{"formula": "amorphous SiO2 with 4.1×10¹⁴ OH/cm²", "case": "reaction O-[C5H15N2Si]* + Ru(EtCp)2 → O-Ru(EtCp)* + [C5H15N2Si]EtCp (Ru(EtCp)2 = bis(ethylcyclopentadienyl)ruthenium) at a full inhibitor layer of tris(dimethylamino)(methyl)silane (bound by SiMe(NMe2)3 + H* → SiC5H15N2* + C2H7N; 1.4 per nm²), less one molecule per cell,, 10 Pa gas pressure, 1.45 nm² cell", "xc": "transition-state theory on rev-vdW-DF2//r2SCAN+rVV10", "remark": "not checked against measurements; from a constrained structure, not a true saddle; one patch of a glass that a learned potential made; the slab has a lower form; with estimated vibrations", "base-10 logarithm of the unimolecular rate constant from the adsorbed state in s⁻¹ at 250 °C": -35.8}